DFT results

Task: estimate the TM result for ordered BeSe0.4Te0.6 in I-4m2.
Answer: hole mass (harmonic mean over directions) 0.339 m_e

Task: estimate the DFT (r2SCAN) result for Cd4HgS4Te in Imm2 (biaxially strained by +2% in the (001) plane).
Answer: volume 27.5 Å³/atom

Q: What does PET-OMAD-S (machine-learned potential) give for Ti2Pd2InGa in P-6m2?
A: The lowest optical phonon at the zone centre (negative if imaginary) is 61.03 cm⁻¹.

Task: estimate the DFT (r2SCAN) result for YScTi in I4mm (keeping the YScZr lattice).
Answer: resistivity times mean free path, ρλ (in the basal plane) 11.63 10⁻¹⁶ Ω m² and resistivity times mean free path, ρλ (along c) 39.19 10⁻¹⁶ Ω m²

Q: What does vdW-DF3-opt1 give for Ti2Cr in Cmcm?
A: The volume is 14.6 Å³/atom.

Task: estimate the optB88-vdW result for ScPtPdIn in F-43m.
Answer: energy of formation -0.92 eV/atom

Q: What does DFT (r2SCAN) give for beryllium selenide in P42/mnm ([001] axis strained uniaxially by -2%)?
A: The mean transverse strain is 0.517 %.

Q: What does DFT (r2SCAN) give for MgCdSi2Sb4 in I-4?
A: The calculated band gap is 0.99 eV.

Q: What does OFR2 give for TiPdNiSn in F-43m?
A: The energy of formation is -0.48 eV/atom.

Q: What does DFT (r2SCAN) give for SrAg4 in I4/mmm?
A: The volume is 22.3 Å³/atom.

Q: What does DFT (PBEsol) give for ordered PbGe0.5Sn0.5 in P3m1 (biaxially strained by -0.8% in the (0001) plane)?
A: The volume is 34.4 Å³/atom.

Q: What does PET-OMat-S (machine-learned potential) give for MgZr3Ti2 in P4/mmm?
A: The energy of formation is 0.02 eV/atom.

Q: What does DFT (PBEsol) give for Ag2MgSiS3Se in Cm?
A: The elastic Debye temperature is 241.6 K.

Task: estimate the DFT (LDA) result for Hg3ZnSTe3 in R3m.
Answer: lowest optical phonon at the zone centre (negative if imaginary) 16.76 cm⁻¹

Task: estimate the hybrid DFT (HSE06) result for BaCaPCl in R3m.
Answer: calculated smallest direct gap 2.212 eV

Q: What does hybrid DFT (HSE06) give for Mg2Cd2STe3 in Pmm2?
A: The calculated band gap is 1.93 eV.